Crystal & Space group & System & experimental value & Theory & Remark & E$_{vac}$ − E$_F$ [eV] \\
\hline
Rh8Cu & I4/mmm & (110) surface, 22.6 Å film & - & PBEsol & - & 5.25 \\
Mg$_2$Sc$_2$Cu (110) & I4/mmm & 9.2 Å thick film & - & PBEsol & - & 3.51 \\
NbWSnS$_6$ & Cm & atomically thin sheet, 1 monolayer & - & LDA & - & 6.05 \\
Zr$_3$Au$_2$Zn$_4$ & - & film, in (001) orientation,, t$_{film}$ ≈ 14 Å, surface ∥ parent {10-11}_hex, Mg replacing the outermost Zn & - & PBEsol & - & 3.66 \\
Ca$_3$Pd$_4$Sn$_2$ (010) & C2/m & 9.0 Å thick film & - & PBEsol & - & 3.97 \\
SrIr$_2$In$_2$ (100) & P4/nmm & 4.5 Å thick film & - & HSEsol & - & 3.15 \\
Sr6RhGa2 & P-62m & (10-10) surface, 22.9 Å film & - & r²SCAN & - & 2.42 \\
In2SSeTe & No. 8 & 2D slab, 2-layer & - & LDA & doubtful & 5.26 \\
Cu & R-3m & (0001) surface, 12.4 Å film & Cu (Fm-3m): work function = 4.7 eV (photoelectric) & r²SCAN & doubtful: the k-mesh, or the interpolation on it, may be too coarse & 4.96 \\
Mg$_2$Sc$_6$O (111) & Fm$\bar{3}$m & 15.6 Å thick film & - & PBEsol & - & 3.87 \\
ScAgZn$_2$ (110) & Fm$\bar{3}$m & 4.5 Å thick film & - & r²SCAN & - & 4.08 \\
Ag (311) & Fm$\bar{3}$m & 7.3 Å thick film & Ag (Fm-3m): work function = 4.6 eV (approximate) & PBEsol+D3(BJ) & - & 4.32 \\
TiSn$_2$Pt$_2$Se$_{10}$ & - & neutral point defect V$_{\mathrm{Se}}$ (next to 1 Sn and 2 Ti) in a sheet, cell size N$_{atoms}$ = 30 & - & r²SCAN & - & 4.91 \\
TaNiGe (100) & Pnma & 12.4 Å thick film & - & PBEsol & - & 4.87 \\
Ti$_5$V$_7$ (10$\bar{1}$0) & P$\bar{3}$m1 & 8.6 Å thick film & - & PBEsol & - & 4.12 \\
NbW$_2$Mo$_4$ (100) & I4mm & 7.9 Å thick film & - & HSE06 & - & 3.92 \\
MgCu3Ga2 & P63/mmc & (10-10) surface, 7.2 Å film & - & r²SCAN & - & 4.35 \\
Ru$_5$Ni$_2$ (11$\bar{2}$0) & R$\bar{3}$m & 4.0 Å thick film & - & HSE03 & - & 4.30 \\
VRu$_2$Zn (110) & Fm$\bar{3}$m & 8.4 Å thick film & - & PBEsol & - & 4.85 \\
TaWMo$_2$ & - & film, in (010) orientation,, approximately 9 Å thick, indexed in the ordered unit cell, with Ti on the outermost Mo sites & - & HSE06 & - & 4.83 \\
Ag$_3$ZnIn$_8$ (111) & Pm$\bar{3}$m & 3.8 Å thick film & - & PBEsol & - & 4.07 \\
Sc$_4$IrCu$_2$Zn (10$\bar{1}$0) & R$\bar{3}$m & 5.3 Å thick film & - & HSE06 & - & 3.40 \\
MgLaAgSi$_2$ (100) & I$\bar{4}$m2 & 6.4 Å thick film & - & PBEsol+D3 & - & 3.91 \\
Ag8Cu & - & (100) film, about 9 Å thick ({731} on the underlying cubic axes), with Au for the outermost Ag & - & r²SCAN & - & 4.50 \\
LaYIrGa (010) & Amm2 & 10.4 Å thick film & - & optB86b-vdW & - & 3.16 \\
PdZrAs2 & - & (100) film, about 8 Å thick (on the ordered crystal's own axes), with Pt for the outermost Pd & - & MGGAC & - & 4.81 \\
Sr8Ag & I4/mmm & (001) surface, 8.8 Å film & - & WC & - & 1.08 \\
LaPdSi & P63/mmc & (11-20) surface, 8.4 Å film & - & HSE12s & - & 3.81 \\
TaPd2 & I4/mmm & (001) surface, 16.7 Å film & - & PBEsol & - & 5.18 \\
Zr2ZnN & Cmcm & (001) surface, 6.6 Å film & - & r²SCAN & - & 3.48 \\
ordered Hf$_{0.4}$Zr$_{0.6}$Se$_{0.8}$Te$_{1.2}$ & Cm & atomically thin sheet, 1 monolayer & - & r²SCAN & - & 4.94 \\
LiNbIrAl (110) & F$\bar{4}$3m & 10.8 Å thick film & - & rev-vdW-DF2 & - & 3.85 \\